Computed values

## Ti2N2Se (space group P-3m1), on the lattice of Ti2N2S
hybrid DFT (HSE06) results
calculated bandgap energy: 0.00 eV